PbAl2Te4 [I422]; r²SCAN; electronic permittivity by r2SCAN: 10.90
Cs2LiAuCl6 [C2/m]; r²SCAN; electronic permittivity by r2SCAN: 3.50
scheelite O4SrW; r²SCAN; electronic permittivity by r2SCAN: 3.34
CdNa2O2 [Iba2]; r²SCAN; electronic permittivity by r2SCAN: 3.71
FLi4N [I41/a]; r²SCAN; electronic permittivity by r2SCAN: 3.49
Cs2O3Po [P63]; r²SCAN; electronic permittivity by r2SCAN: 2.96
CsSr3GeCl3 [Pm-3m]; r²SCAN; electronic permittivity by r2SCAN: 8.51
InKTe2 [I4/mcm]; r²SCAN; electronic permittivity by r2SCAN: 6.87